compound	space group	case	theory	mean distance to the nearest neighbour [Å]	height between the outermost atoms [Å]	mean spacing of the layers [Å]
CrSb3S8	R-3m	two-dimensional crystal, 2 layers	r2SCAN+rVV10	2.478	9.026	5.902